First-principles data

crystal; symmetry; functional; remark; ΔH_mix relative to Cd2SnO4 (Pbam) and Cd2SiO4 (Pbam) [meV per atom]
Cd4SnSiO8; P2/m; HISS; doubtful: the cell and its end members may not have kept one structure; 24.03